DFT results

According to Stillinger-Weber (force field), ordered ZnTe0.5S0.25Se0.25 (No. 38) (under an applied pressure of 6 GPa) has a volume per atom of 23.4 Å3/atom.